Simulation summary

crystal  space group  system  functional  result
CoAg  -  (11-20) film, approx. thickness 8 Å, Cu instead of the outermost Ag  RPBE  mean density of states in a window of roughly ±0.2 eV centred on E_F 0.952 states/eV per atom; spin polarisation of the electronic states near the Fermi level -66.15 %; largest atomic spin magnetic moment 1.802 Bohr magnetons
LiMg2(10-10) surface  R32, #155  film thickness 9.5 Å  LDA  workfunction 2.73 eV
YRe2SiC  Cmcm, #63  -  PBEsol  E_f -0.48 eV per atom
ScAlN2(110) surface  P4/mmm, #123  film thickness 8.7 Å  PBEsol  IP 3.74 eV